Calculations on a Si atom (bonded to 1 O at 1.71 Å and 3 Si at 2.33 to 2.41 Å; 4.4 Å from the defect's centre; 2.7 Å into the Si from the interface) at a regular Si-Si bond with added H (charge +1; 1.9 Å into the Si from the interface) in a stack of model structure 2 for the SiO2-on-Si(001) system with r²SCAN ΔSCF on HSE06 geometries (remark: atoms' shifts narrowly missed their lab check; one small model of the interface; the frozen core made Si's shifts 12% too large in test molecules) yield a Si 2p binding energy shift with respect to the average in the interior of defect-free silicon of 1.41 eV.